{"compound": "InGaAl2O6", "space_group": "Cm", "method": "PBEsol", "orientationally averaged effective hole mass (harmonic average) [mₑ]": 4.076, "highest zone-center phonon frequency of the computed cell [cm-1]": 789.5, "mixing energy relative to GaAlO3 and InAlO3 in the Cm structure [meV atom⁻¹]": 59.25}
{"compound": "In3Al2GaP2As4", "space_group": "C2", "method": "PBE", "orientationally averaged effective hole mass (harmonic average) [mₑ]": 0.105, "mixing energy relative to In3Ga3P2As4 and In3Al3P2As4 in the P2 structure [meV atom⁻¹]": 2.639}